Calculated properties

PBE0-D3(BJ)/SMD//B3LYP-D4 predicts that the aqueous cleavage of the Ge-Si bond of GeH(OH)2-SiH3 (a cluster model of SiGe) by HF2⁻ with NH4⁺ (3 further explicit waters, etchant at 1 mol/L, its parts already together, associative path) (remark: this method missed its lab check; ωB97M-V's barriers for Ge and SiGe are far above those from measured etch rates) has a ΔG‡ at 25 °C (maximum rise in G from the reactants or any prior minimum) of 146.9 kJ mol⁻¹ and a decadic logarithm of the Eyring–Polanyi rate per bond in s⁻¹ at 25 °C with the pre-formed etchant complex at 1 mol dm⁻³ of -12.9. PBE0-D3(BJ)/SMD//B3LYP-D4 predicts that acid hydrolysis of the Si–F bond in Si(OH)$_3$-F by aqueous H$_3$O⁺ (associative attack at 1 molar etchant, with 4 more water molecules included explicitly) (remark: this method missed its lab check; probably too high, as the hydronium must stay beside the bond) has a ΔG‡ at 25 °C (maximum rise in G from the reactants or any prior minimum) of 87.3 kJ mol⁻¹ and a log10 of the per-bond transition state theory rate in s⁻¹ at 25 °C in 1 M etchant of -2.5. ωB97M-V/SMD//B3LYP-D4 predicts that the aqueous cleavage of the Si-N bond of Si(SiH3)2(NH2)-NHSiH3 (a cluster model of silicon-rich nitride) by water (helped by H3PO4) (associative attack at 1 molar etchant, with 3 more water molecules included explicitly) (remark: this method missed its lab check; probably overstates the barrier, as another protonated group would leave first; ωB97M-V's Si-N barriers are far below those from measured etch rates) has a ΔG‡ at 25 °C (maximum rise in G from the reactants or any prior minimum) of 37.0 kJ mol⁻¹ and a log10 of the per-bond transition state theory rate in s⁻¹ at 25 °C in 1 M etchant of 6.3. ωB97M-V/SMD//B3LYP-D4 predicts that the aqueous cleavage of the Si-O bond of Si(CH$_3$)$_2$-O in the ring Si(CH$_3$)$_2$O(SiH$_2$O)$_2$ (a cluster model of a low-k organosilicate) by H$_3$PO$_4$ (explicit solvation by 3 further H2O, 1 mol dm⁻³ etchant, associative mechanism as an alternative to the lowest route found) (remark: this method missed its lab check) has a ΔG‡ at 25 °C (maximum rise in G from the reactants or any prior minimum) of 102.7 kJ mol⁻¹. LC-ωPBE-D3(BJ)/SMD//B3LYP-D4 gives the hydrolysis of the Si-Si bond in Si(OH)$_3$-Si(SiH$_3$)$_3$ (a cluster model of silicon) in aqueous solution (in pure water, 3 extra waters treated explicitly, associative pathway other than the most favorable one found) (remark: this method missed its lab check) a ΔG‡ at 25 °C (maximum rise in G from the reactants or any prior minimum) of 88.7 kJ mol⁻¹. ωB97M-V/SMD//B3LYP-D4 predicts that the aqueous cleavage of the Si-Br bond of Si(SiH3)3-Br (a cluster model of silicon after a halogen's etch) by acid hydrolysis with H3O⁺ (no further explicit waters, etchant at 1 mol/L, direct path with no adduct) (remark: this method missed its lab check; with so few waters the barrier may be far off) has a ΔG‡ at 25 °C (maximum rise in G from the reactants or any prior minimum) of 198.7 kJ mol⁻¹, a log10 of the per-bond transition state theory rate in s⁻¹ at 25 °C in 1 M etchant of -22.0 and a base-10 logarithm of the second-order rate constant per bond in L/(mol·s) from the Eyring equation at 25 °C and infinite dilution of -22.0. ωB97M-V/SMD//B3LYP-D4 gives the aqueous cleavage of the Si-C bond of Si(OH)3-CH3 (a cluster model of a low-k organosilicate) by water (6 further explicit waters, in pure water, an alternative to the lowest path found, direct path with no adduct) (remark: this method missed its lab check) a ΔG‡ at 25 °C (maximum rise in G from the reactants or any prior minimum) of 211.4 kJ mol⁻¹. DLPNO-CCSD(T)/CBS//B3LYP-D4 plus ωB97M-V/SMD solvation predicts that the aqueous cleavage of the Si-Si bond of Si(SiH3)F2-SiH3 (a cluster model of silicon) by F⁻ (4 further explicit waters, etchant at 1 mol/L, associative path) (remark: this method missed its lab check) has a ΔG‡ at 25 °C (maximum rise in G from the reactants or any prior minimum) of 66.3 kJ mol⁻¹ and a log10 of the per-bond transition state theory rate in s⁻¹ at 25 °C in 1 M etchant of 1.2.